Calculated properties

compound; symmetry; case; functional; m*_DOS,e (HSE06) [m₀]
rhombohedral SnP2S6; R3; carriers: electrons; HSE06 with spin-orbit coupling where it matters, at 300 K; 0.49
Sn2IF3; C2221; -; HSE06 with spin-orbit coupling where it matters, at 300 K; 0.61